compound; space group; functional; remark; energy of mixing from Cu3Ag3Sn2 and Ag3Pd3Sn2 in the Pmm2 structure [meV/atom]
Sn4Pd5Ag6Cu; Fmm2, no. 42; DFT-HSE06; doubtful: it includes the strain energy of another functional's geometry; -17.30